Calculated properties

1. adsorbate-free α-quartz SiO2(0001) closed by ≡Si-O-Si≡ bridges, band of the C-H stretch of CH3 bonded to N (one mode per cell) at the reacting site after the step SiMe3(NMe2) → SiMe3* + NMe2*, in-plane cell area of 1.4 nm²: r²SCAN+rVV10 (remark: such values missed their lab check in r2SCAN+rVV10; the product may have lower forms) ω_harm 3180 cm-1, anharmonic vibrational frequency in the Morse approximation 3057 cm-1, harmonic frequency ω of the deuterated analog (D for H) 2349 cm-1